Within G0W0 from r²SCAN, monoclinic ordered CaSn0.5Ge0.5Te2 (Pm) (start: r²SCAN, carriers: holes) is found to have a hole mass by G0W0, in the lightest direction of 0.12 mₑ, a hole mass by G0W0, in the heaviest direction of 0.50 mₑ, an assured density-of-states mass of the holes by G0W0 of 0.23 mₑ, a complexity factor of the holes by G0W0 of 1.2 and an assured complexity factor of the holes by G0W0 of 1.1. triclinic ordered W0.5Mo0.5S4 (P1) (start: r²SCAN, carriers: holes) was studied in G0W0 from r²SCAN, where its hole mass by G0W0, in the lightest direction equals 0.34 mₑ, its assured density-of-states mass of the holes by G0W0 equals 0.66 mₑ, its complexity factor of the holes by G0W0 equals 1.3 and its assured complexity factor of the holes by G0W0 equals 1.3. Within G0W0 from r²SCAN, kyanite-type Al2GeO5 (P-1) (start: r²SCAN, carriers: holes) is found to have a hole mass by G0W0, in the lightest direction of 1.36 mₑ, a hole mass by G0W0, in the heaviest direction of 7.47 mₑ, an assured density-of-states mass of the holes by G0W0 of 3.72 mₑ, a complexity factor of the holes by G0W0 of 2.3 and an assured complexity factor of the holes by G0W0 of 2.3. Within G0W0 from r²SCAN, orthorhombic Th2GeO6 (Ccce) (start: r²SCAN, carriers: holes) is found to have a hole mass by G0W0, in the lightest direction of 1.49 mₑ, a hole mass by G0W0, in the heaviest direction of 7.35 mₑ, an assured density-of-states mass of the holes by G0W0 of 2.76 mₑ, a complexity factor of the holes by G0W0 of 1.1 and an assured complexity factor of the holes by G0W0 of 1.1.